DFT results

With DFT-HSE06, we obtain for Pb$_2$MgWO$_6$ (P2$_1$/c) a theoretical VBM–CBM gap of 3.2 eV.
With DFT-HSE06, we obtain for Co (P4$_1$32) ((001) in-plane biaxial strain of -1.2%) a theoretical VBM–CBM gap of 0.0 eV. When unstrained Co (phase not stated) is measured, the band gap is 0 eV (a metal, no gap).
With DFT-HSE06, we obtain for ZnAl$_2$Te$_4$ (P$\bar{4}$2m) a theoretical VBM–CBM gap of 2.3 eV.
With DFT-r2SCAN, we obtain for ZnS (P6$_3$mc) ((0001) biaxial strain, ε$_∥$ = +3%, ε$_⊥$ = 0) a theoretical VBM–CBM gap of 2.4 eV. In experiments on unstrained ZnS (sphalerite, F-43m), the band gap is 3.7 eV (0 K).
With CAM-B3LYP, we obtain for TiSn$_2$S$_4$Se$_2$ (Cm) a theoretical VBM–CBM gap of 3.5 eV.
Calculations on Ba$_2$PbWO$_6$ (C2/m) (constrained to the Ba$_2$CaWO$_6$ lattice) with DD-RSH-CAM yield a theoretical VBM–CBM gap of 2.6 eV.
Calculations on Nb2SSeTe2 (P3m1) with DFT (LDA) yield a theoretical VBM–CBM gap of 0.0 eV.
With DFT-PBEsol, we obtain for Pt$_3$Co$_3$Al$_2$ (Pmmm) a theoretical VBM–CBM gap of 0.0 eV.
With HSEsol, we obtain for K$_3$CeP$_2$S$_8$ (P2$_1$/c) a theoretical VBM–CBM gap of 3.4 eV.
Calculations on Co2InAg3Ru4 (Amm2) with DFT-HSE06 yield a theoretical VBM–CBM gap of 0.0 eV.
Calculations on Co$_2$Fe$_2$Ni$_3$ (Cm) (constrained to the Co$_2$Pd$_2$Ni$_3$ lattice) with DFT-HSE06 yield a theoretical VBM–CBM gap of 0.0 eV.
Calculations on SrCaMgPAs (Cmc2$_1$) ((100) in-plane biaxial strain of +3.6%) with DD-PBE0 yield a theoretical VBM–CBM gap of 1.8 eV.
With DFT-HSE06, we obtain for Ba$_3$FeSn$_2$O$_9$ (P$\bar{3}$m1) (uniaxial strain ε = +1.6% along [11$\bar{2}$0]) a theoretical VBM–CBM gap of 0.0 eV.
Calculations on LuOBiS$_2$ (P4/nmm) (constrained to the CeOBiS$_2$ lattice) with MVS yield a theoretical VBM–CBM gap of 1.1 eV.
Calculations on Hg2Mg3S4Se (R3m) with DFT-PBEsol yield a theoretical VBM–CBM gap of 0.5 eV.
Calculations on Bi$_2$Se$_3$ (C2/m) (pressure: 3 GPa) with sX-LDA yield a theoretical VBM–CBM gap of 0.4 eV. In experiments on Bi2Se3 (tetradymite type, R-3m) at ambient pressure, the band gap is 0.28 eV.